Calculated properties

- Ge2HfN4 [Pm], (010)-plane biaxial strain: +1.5%: GGA-PBEsol longest distance from N to its first shell of neighbours 2.124 Å, strain normal to the (010) plane -0.777 %